DFT results

K2ClBr [No. 166], (11-20) surface plane, film thickness 4.6 Å | GGA-PBE | mean nearest-neighbor separation: 3.037 Å | z_max − z_min of the slab's atomic positions: 2.516 Å | shortest interatomic distance d_min: 2.993 Å
LuLaO3, thin (11-20)-oriented layer, thickness: approx. 8 Å, indexing: ordered cell, substitution: Al for outermost La | GGA-PBE | mean nearest-neighbor separation: 1.958 Å | vertical height h between the lowest and highest atoms: 6.600 Å | nearest-neighbor distance between a substituted site and the rest of the film: 1.766 Å
Al4PAsSb2 [No. 160], (11-20) surface plane, film thickness 10.5 Å | GGA-PBE | mean nearest-neighbor separation: 2.504 Å | z_max − z_min of the slab's atomic positions: 9.439 Å | shortest interatomic distance d_min: 2.322 Å
Fe2Ni3 [R-3m], (10-11) surface, 8.5 Å film | GGA-PBEsol | mean nearest-neighbor separation: 2.398 Å | z_max − z_min of the slab's atomic positions: 7.909 Å | shortest interatomic distance d_min: 2.370 Å